- β-Si₃N₄(0001) with 6.0 NH₂/nm² and 6.0 NH/nm², gain peak (mostly the scissor of NH2 bonded to Hf and Si) in the infrared difference spectrum (after less before, reacting groups only, field normal to the surface, 20 cm-1 line width) of the step N-HfCl3* + N2H4 → N-HfCl2(NHNH2)* + HCl (earlier: HfCl4 binds at N-H and loses Cl as HCl), slab model with a cell area of 1.5 nm²: r²SCAN+rVV10 (remark: such values missed their lab check in r2SCAN+rVV10; the product may have lower forms) harmonic wavenumber 1572 cm-1
- SiO₂(101) (α-cristobalite, 4.9 single silanols/nm²), band of the O-H stretch of weakly hydrogen-bonded OH bonded to Si (mixed with the O-H stretch of OH bonded to Si; one mode per cell) at the reacting site after the step B-O-H* + HfCl4 → B-O-HfCl3* + HCl (earlier: BCl3 binds at O-H and loses Cl as HCl, then H2O replaces the grafted group's Cl with OH, releasing HCl (twice)), slab model with a cell area of 1.6 nm²: r²SCAN+rVV10 (remark: such values missed their lab check in r2SCAN+rVV10; the product may have lower forms) harmonic wavenumber 3771 cm-1, harmonic wavenumber with D in place of H 2747 cm-1
- AlN(10-10) with all Al on-top sites singly occupied by NH₂ and all N on-top sites by H, band of the scissor of NH2 bonded to Hf (mixed with the scissor of NH2 bonded to Al; 3 modes per cell) at the reacting site before the step N-H* + N-Hf(NH2)3* → (N)2Hf(NH2)2* + NH3 (earlier: HfCl4 binds at N-H and loses Cl as HCl, then NH3 replaces the grafted group's Cl with NH2, releasing HCl (three times)), slab model with a cell area of 0.9 nm²: rev-vdW-DF2 harmonic wavenumber (intensity-weighted mean) 1500 cm-1
- 4H-CSi in P6₃mc, No. 186, phosphorus–sulfur defect pair (P_{Si}–S_{C}), 4H polytype, charge +1, Cs symmetry, local vibrational mode: the 2nd highest of 3, mostly of atoms other than the defect's P, in a phonon gap: HSE06 at r²SCAN's lattice (remark: its lab check passed, but had no case like this) harmonic wavenumber 695 cm-1
- hydroxyl-terminated monoclinic HfO₂(-111) with 2.3 terminal and 2.3 bridged OH per nm², band of the bend of OH bonded to Hf (one mode per cell) at the reacting site before the step O-H* + GaEt3 → O-GaEt2* + C2H6, slab model with a cell area of 1.3 nm²: DFT (PBEsol) (remark: such values missed their lab check in r2SCAN+rVV10) harmonic wavenumber 685 cm-1
- bixbyite In₂O₃ in Ia-3, No. 206, substitutional sulfur on the oxygen site, charge +2, C1 symmetry, local vibrational mode: the only one, mainly a stretch of O-S: HSE06 at r²SCAN's lattice (remark: its lab check passed, but had no case like this) harmonic wavenumber 805 cm-1
- Ru(0001) with a (2×2) O adlayer at quarter-monolayer coverage in hcp hollows, band of the antisymmetric deformation of CH3 bonded to Ru (2 modes per cell) at the reacting site after the step Pt(MeCp)Me3 → Pt(MeCp)Me2* + Me*, slab model with a cell area of 1.0 nm²: DFT (PBEsol) (remark: such values missed their lab check in r2SCAN+rVV10; the product may have lower forms) harmonic wavenumber (intensity-weighted mean) 1350 cm-1
- amorphous InGaZnO4 with 6.9 OH per nm², band of the rock of CH3 bonded to Sn (the lower in wavenumber of 2 such; 3 modes per cell) at the reacting site before the step O-SnMe3* + H2O → O-SnMe2(OH)* + CH4 (earlier: SnMe4 binds at O-H and loses Me as CH4), 1.2 nm² cell: DFT (PBEsol) (remark: such values missed their lab check in r2SCAN+rVV10; one small patch, and a learned potential made the glass) harmonic wavenumber (intensity-weighted mean) 701 cm-1
- pristine Mo(110), band of the twist of CH2 bonded to C and Ru (mixed with the rock of CH2 bonded to C and Ru; the higher in wavenumber of 2 such; one mode per cell) at the reacting site after the step Ru(dmbd)(CO)3 → Ru(dmbd)(CO)2* + CO* (dmbd = 2,3-dimethylbutadiene), slab model with a cell area of 1.1 nm²: DFT (PBEsol) (remark: such values missed their lab check in r2SCAN+rVV10; the product may have lower forms) harmonic wavenumber 773 cm-1
- bare Au(111), band of the rock of CH3 bonded to N (the highest in wavenumber of 4 such; one mode per cell) at the reacting site after the step SiMe3(NMe2) → SiMe3* + NMe2*, 1.2 nm² cell: DFT (PBEsol) (remark: such values missed their lab check in r2SCAN+rVV10; the real surface's full reconstruction is left out; the product may have lower forms) harmonic wavenumber 1150 cm-1
- Si(100)-(2×1):H with one H bonded to each Si of every dimer, band of the bend of CH bonded to two C (the 7th highest in wavenumber of 9 such; one mode per cell) at the reacting site after the step Si-H* + SiPh(OMe)3 → Si-SiPh(OMe)2* + MeOH, slab model with a cell area of 1.2 nm²: DFT (PBEsol) (remark: the product may have lower forms) harmonic wavenumber 836 cm-1
- cubic MgO in Fm-3m, No. 225, gallium–hydrogen defect pair (Ga_{Mg}–Hᵢ), charge -2, C3v symmetry, local vibrational mode: the 2nd highest of 2, 2-fold degenerate: HSE06 at r²SCAN's lattice harmonic wavenumber (78-site cell, one k-point) 1619 cm-1
- cubic Y2O3 in Ia-3, Al on Y's site, charge -1, C1 but nearly C2 symmetry, further mode above the host's phonon bands: the only one, largest on an O with 3 Y as neighbours: r2SCAN meta-GGA harmonic wavenumber 648 cm-1
- Ir(111), with a quarter layer of O in fcc hollows (2×2), band of the C-C stretch of CH bonded to two C and Ru (mixed with the bend of CH bonded to two C and Ru; the 4th highest in wavenumber of 4 such; one mode per cell) at the reacting site after the step Ru(EtCp)2 → C14H17Ru* + H* (Ru(EtCp)2 dissociates at a C-H bond of an ethyl's CH3), 1.0 nm² cell: rev-vdW-DF2 (remark: such values missed their lab check in r2SCAN+rVV10; the product may have lower forms) harmonic wavenumber 1034 cm-1
- rutile GeO₂ in P4₂/mnm, No. 136, vacancy–hydrogen defect pair (V_{O}–Hᵢ), charge +1, C2v symmetry, local vibrational mode: the 3rd highest of 3: HSE06 at r²SCAN's lattice (remark: the H fills the vacancy) harmonic wavenumber 929 cm-1
- cubic diamond (C), germanium–carbon defect pair (Ge_{C}–Cᵢ), charge -2, Cs symmetry, local vibrational mode: the highest of 5 found about its light atoms, mainly a stretch of C-C: r2SCAN meta-GGA (remark: the defect has a further local mode, which wasn't calculated) harmonic wavenumber 1865 cm-1, harmonic wavenumber (¹³C in place of ¹²C at the defect's C) 1824 cm-1, harmonic wavenumber (¹³C in place of ¹²C at a C 1.33 Å from the defect's C) 1841 cm-1
- cuprite (Cu₂O), interstitial hydrogen, charge +1, Cs symmetry, local vibrational mode: the 2nd highest of 6 found about its light atoms, a bend or wag of H across its bond to O: HSE06 at r²SCAN's lattice (remark: the structure may be metastable in r2SCAN) harmonic wavenumber 864 cm-1
- hafnon (HfO₄Si), phosphorus–vacancy defect pair (P_{Si}–V_{O}), charge -3, C1 symmetry, local vibrational mode: the only one, mainly a stretch of O-P, in a phonon gap: HSE06 at r²SCAN's lattice (remark: its lab check passed, but had no case like this; may lie within the host's longitudinal optical band) harmonic wavenumber 722 cm-1
- 2H-MoS₂, nitrogen–niobium defect pair (N_{S}–Nb_{Mo}), 2H polytype, at the measured lattice, charge -1, Cs symmetry, local vibrational mode: the highest of 4: HSE06 hybrid DFT harmonic wavenumber 612 cm-1
- hydroxylated α-Al₂O₃(0001) surface with 15.3 bridging OH groups per nm², band of the bend of OH bonded to two Al (the 2nd highest in wavenumber of 3 such; one mode per cell) at the reacting site after the step O-H* + (O)2HfCl2* → (O)3HfCl* + HCl (earlier: HfCl4 binds at O-H and loses Cl as HCl, then the grafted group loses Cl as HCl to another O-H), slab model with a cell area of 1.4 nm²: DFT (PBEsol) (remark: such values missed their lab check in r2SCAN+rVV10; the product may have lower forms) harmonic wavenumber 823 cm-1
- 3C-GaP, nitrogen–oxygen defect pair (N_{P}–O_{P}), charge 0, Cs symmetry, local vibrational mode: the 2nd highest of 5: r2SCAN meta-GGA harmonic wavenumber 485 cm-1, harmonic wavenumber (64-site cell, one k-point) 482 cm-1, harmonic wavenumber (¹⁵N in place of ¹⁴N at the defect's N) 470 cm-1
- wurtzite GaN in P6₃mc, No. 186, boron–tin defect pair (B_{Ga}–Sn_{Ga}), charge +1, C1 symmetry, local vibrational mode: the 2nd highest of 7: PBEsol at r²SCAN's lattice (remark: may lie within the host's longitudinal optical band) harmonic wavenumber 746 cm-1
- wurtzite OZn in P6₃mc, No. 186, aluminum–lithium defect pair (Al_{Zn}–Li_{Zn}), charge 0, Cs symmetry, local vibrational mode: the 8th highest of 10, in a phonon gap: r2SCAN meta-GGA (remark: its lab check passed, but had no case like this) harmonic wavenumber 346 cm-1, harmonic wavenumber (⁶Li in place of ⁷Li at the defect's Li) 348 cm-1, harmonic wavenumber (¹⁸O in place of ¹⁶O at an O 1.76 Å from the defect's Al) 339 cm-1
- bare W(110), band of the C-O stretch of O bonded to C and W (one mode per cell) at the reacting site after the step Mo(CO)6 → Mo(CO)5* + CO*, 1.1 nm² cell: r²SCAN+rVV10 (remark: such values missed their lab check in r2SCAN+rVV10; the product may have lower forms) harmonic wavenumber 1208 cm-1
- amorphous Si₂N₂O with surface NH₂ (1.7 nm⁻²), OH (3.4 nm⁻²) and NH (3.4 nm⁻²), band of the Si-O stretch of OH bonded to Si (the higher in wavenumber of 2 such; 3 modes per cell), slab model with a cell area of 1.2 nm²: r²SCAN+rVV10 (remark: such values missed their lab check in r2SCAN+rVV10; one small patch, and a learned potential made the glass) harmonic wavenumber (intensity-weighted mean) 958 cm-1
- hydroxylated hexagonal La2O3(0001), with 10.0 OH per nm², band of the antisymmetric La-O stretch of O bonded to Hf and three La (mixed with the Hf-O stretch of OH bonded to Hf and two La; skeletal bend at La bonded to eight O; one mode per cell) at the reacting site after the step O-H* + HfCl4 → O-HfCl3* + HCl, 1.2 nm² cell: rev-vdW-DF2 (remark: such values missed their lab check in r2SCAN+rVV10; one of several forms of this termination; the product may have lower forms) harmonic wavenumber 412 cm-1
- pristine Rh(111), gain peak (mostly the symmetric N-H stretch of NH2 bonded to two Rh) in the infrared difference spectrum (after less before, reacting groups only, field normal to the surface, 20 cm-1 line width) of the step N2H4 → NH2* + NH2* (N2H4 dissociates at its N-N bond), slab model with a cell area of 1.0 nm²: r²SCAN+rVV10 (remark: such values missed their lab check in r2SCAN+rVV10; the product may have lower forms) harmonic wavenumber 3399 cm-1
- ordered Hf₀.₅Zr₀.₅O₂ in Pc, No. 7, nitrogen–yttrium defect pair (N_{O}–Y_{Zr}), polar orthorhombic phase, Hf and Zr in alternate (001) planes, charge +3, at a 3-fold site of O, C1 symmetry, local vibrational mode: the highest of 2, mainly a stretch of O-N: RPBE at r²SCAN's lattice (remark: its lab check passed, but had no case like this) harmonic wavenumber 1091 cm-1